Computed values

Task: estimate the PBEsol+DMFT result for FeAsTe [P21/c].
Answer: calculated band gap E<sub>g</sub> 0.46 eV